Mg_4/1T-HfS2 (monolayer), prior to any reaction with the substrate
functional: PBEsol
remark: the same calculation in r2SCAN+rVV10 missed its lab check; the flat form isn't level
energy of the heaped or upright form less the flat-lying form: 0.04 eV

2-atom Cu cluster adsorbed on Cl-passivated Si(100)-2×1, one Cl bonded to every dimer atom, prior to any reaction with the substrate
functional: HSE06+D3(BJ)//r2SCAN+rVV10
remark: the same calculation in r2SCAN+rVV10 missed its lab check; an atom lies within the surface; rests on an intact structure that is metastable against reacting with the surface
energy of the heaped or upright form less the flat-lying form: -0.14 eV

Sn3/Ag(111), prior to any reaction with the substrate
functional: r2SCAN+rVV10
remark: this method missed its lab check
energy of the heaped or upright form less the flat-lying form: 1.23 eV

3-atom Nb cluster on the bare GaN(10-10) surface, prior to any reaction with the substrate
functional: r2SCAN+rVV10
remark: this method missed its lab check; the flat form isn't level
energy of the heaped or upright form less the flat-lying form: 1.50 eV